A neutral Rh vacancy (site 1 of 2) in La5Rh2Au in Fmmm (32-atom cell, from the pure elements) was studied in PET-OMat-S (machine-learned potential), where its energy of formation equals 2.26 eV.
Cu<sub>2</sub>Pd<sub>4</sub>ScY in Cmmm, no. 65 was studied in GGA-PBEsol, where its cell volume per atom equals 15.7 A^3/atom.
Within r2SCAN+rVV10, GeTe (germanium(II) telluride) in Fmmm, no. 69 is found to have a calculated E<sub>gap</sub> of 0.00 eV. Experiment gives GeTe (R3m) an optical gap of 0.8 eV (crystalline, approximate absorption edge, probably Burstein-shifted above the true gap).
Within GGA-PBEsol, pyrochlore erbium stannate is found to have a highest spin moment of any atom of 2.851 μB.
Within TM, As substituting for Se (next to 2 Ac, 3 Rb and 1 Y) in Rb2AcYSe4 in P2/m (1 in 16) is found to have a total spin magnetic moment of the cell of 1 μB and a highest spin moment of any atom of 0.312 μB.
CoNi<sub>2</sub>Pd (11-20) in P3m1, no. 156 (5.1 Å thick film) was studied in EAM (force field), where its surface energy per unit area equals 1.87 J m⁻².
The (0001) surface of Mg4PdAu2 in R-3m (14.6 Å film) was studied in HSE (remark: doubtful: it includes the strain energy of another functional's geometry), where its surface energy per unit area equals 0.82 J m⁻².
RuSSb in P2<sub>1</sub>, no. 4 was studied in PET-OMAD-S (machine-learned potential), where its Debye temperature from elastic constants equals 402.4 K.
Within GGA-PBEsol, MnRhNiGa in F-43m is found to have a formation energy from the elements of -0.35 eV atom⁻¹.
Within r²SCAN, AgAu<sub>4</sub> in I4/mmm, no. 139 is found to have a density of electronic states g(E) within roughly 0.4 eV on either side of the Fermi level of 0.245 states/eV per atom.
Within r²SCAN, AlInSb<sub>2</sub> in P-4m2, no. 115 is found to have a cell volume per atom of 32.2 A^3/atom.
AuIn<sub>2</sub>Pd in P4/mmm, no. 123 was studied in r²SCAN (remark: doubtful), where its density of electronic states g(E) within roughly 0.4 eV on either side of the Fermi level equals 0.254 states/eV per atom.
Within r²SCAN, lithium on the zinc site (Li<sub>Zn</sub>) in AuCu<sub>2</sub>Zn in P4/mmm, no. 123 (1-in-8 replacement) is found to have an a of 3.792 angstrom, a lattice constant c of 3.750 angstrom, a mean dopant-site bond length (CN = 12) of 2.674 angstrom and a ΔV/V (per-atom volumes) of -0.371 %.
MoCrC in P3m1 was studied in GGA-PBEsol (remark: without LO-TO splitting), where its top zone-centre optical mode equals 670 1/cm.
Within r²SCAN, Pd6In3Sn5 in Cm is found to have a formation energy from the elements of -0.44 eV atom⁻¹.
3C-metallic silver (311) (4.9 Å thick film) was studied in r²SCAN, where its density of electronic states g(E) within roughly 0.2 eV on either side of the Fermi level equals 0.260 states/eV per atom.
The (110) surface of MnCo3Ga4 in P4/mmm (5.9 Å film) was studied in HSEsol (remark: doubtful), where its spin polarization near the Fermi level equals -11.39 %.
Within r²SCAN, Al<sub>4</sub>CN<sub>3</sub>Zr<sub>8</sub> in P-3m1, no. 164 is found to have an a of 3.265 angstrom and a lattice constant c of 28.84 angstrom.
The (001) surface of VOF (vanadium(III) oxyfluoride) in P4<sub>1</sub>2<sub>1</sub>2, no. 92 (4.6 Å thick film) was studied in r²SCAN, where its E<sub>vac</sub> − E<sub>VBM</sub> equals 3.56 eV.
Within N12-SX, Mg<sub>2</sub>P<sub>4</sub>SiSn (100) in I-4, no. 82 (11.6 Å thick film) is found to have a calculated E<sub>g</sub>^dir of 1.690 eV.
Within GGA-PBEsol, the (001) surface of InNbO<sub>4</sub> (indium orthoniobate) in P2/c, no. 13 (10.3 Å thick film) is found to have a mean nearest-neighbor separation of 1.924 angstrom, a film thickness t from the outermost nuclear positions of 9.419 angstrom and a separation of the closest pair of atoms of 1.791 angstrom.
Within HSE, the (110) surface of La3ZnIn2 in P4/mmm (10.6 Å film) is found to have a density of electronic states g(E) within roughly 0.2 eV on either side of the Fermi level of 0.610 states/eV per atom.
Within GGA-PBEsol, a neutral Bi vacancy in UBiTe in P4/nmm (24-atom cell, from the pure elements) (remark: doubtful) is found to have an energy of formation of 0.59 eV.
Ga<sub>2</sub>Ta<sub>3</sub>Zr (110) in Fmm2, no. 42 (8.9 Å thick film) was studied in AM05 (remark: doubtful: it includes the strain energy of another functional's geometry), where its surface energy per unit area equals 2.45 J m⁻².
Within HSE, BiNa<sub>2</sub>Rb (100) in Pmmn, no. 59 (10.9 Å thick film) is found to have an E<sub>vac</sub> − E<sub>VBM</sub> of 3.39 eV.
MnNbRu<sub>2</sub> in P4/mmm, no. 123 was studied in r²SCAN, where its density of electronic states g(E) within roughly 0.4 eV on either side of the Fermi level equals 0.517 states/eV per atom, its spin polarization near the Fermi level equals 52.41 % and its highest spin moment of any atom equals 3.648 μB.
A neutral La vacancy (site 4 of 5) in La14InSn in P4/mmm (32-atom cell) was studied in r2SCAN+SOC, where its density of electronic states g(E) within roughly 0.4 eV on either side of the Fermi level equals 1.372 states/eV per atom.
Within N12, Ge<sub>3</sub>S<sub>4</sub>Se<sub>4</sub>Si in P1, no. 1 (remark: doubtful: it includes the strain energy of another functional's geometry) is found to have a formation energy from the elements of -0.37 eV atom⁻¹.
Within r2SCAN+D3(BJ), S<sub>7</sub>TaTeW<sub>3</sub> in P1, no. 1 (remark: doubtful) is found to have a density of electronic states g(E) within roughly 0.4 eV on either side of the Fermi level of 0.254 states/eV per atom.
Within GGA-PBEsol, arsenic on the phosphorus site (As<sub>P</sub>) in PV<sub>3</sub> in Pm-3n, no. 223 (1-in-8 replacement) is found to have a density of electronic states g(E) within roughly 0.4 eV on either side of the Fermi level of 0.788 states/eV per atom.
The (001) surface of FeB<sub>4</sub> (iron tetraboride) in Pnnm, no. 58 (9.0 Å thick film) was studied in GGA-PBEsol, where its magnetic moment equals 0.06 μ_B/atom.
Within GGA-PBEsol, NbSnTa (100) in I4mm, no. 107 (3.5 Å thick film) is found to have a surface energy per unit area of 2.18 J m⁻².